Simulation summary

At the HSE06 level, Cs₃Pb₃BiSb₂ (space group P3m1) shows a calculated direct band gap of 0.75 eV.
At the r2SCAN+rVV10 level, KAuTe₂ (space group P4/mbm) shows a calculated direct band gap of 1.07 eV.